- S$_{5}$TeVW$_{2}$ (space group P3m1, No. 156): SCAN+rVV10 formation enthalpy -0.78 eV per atom
- AlAuS$_{2}$ (space group R3m, No. 160): LAK formation enthalpy -0.71 eV per atom
- C$_{2}$CaCoFe (space group I$\bar{4}$m2, No. 119): MS-PBEl formation enthalpy -0.01 eV per atom
- Ge$_{3}$P$_{4}$Sn (space group C2/m, No. 12): vdW-DF2 (remark: doubtful: it includes the strain energy of another functional's geometry) formation enthalpy 0.12 eV per atom
- Nb$_{4}$Ti (space group I4/m, No. 87): PET-MAD-S 1.6 (machine-learned potential) formation enthalpy 0.01 eV per atom
- Cu$_{4}$InSbSn$_{2}$ (space group Pmm2, No. 25): N12 formation enthalpy -0.05 eV per atom
- Mo$_{5}$Ta$_{3}$ (space group P4/mmm, No. 123): r2SCAN meta-GGA formation enthalpy -0.19 eV per atom
- CuIn$_{4}$Ni$_{5}$ (space group P4/mmm, No. 123): N12 formation enthalpy -0.17 eV per atom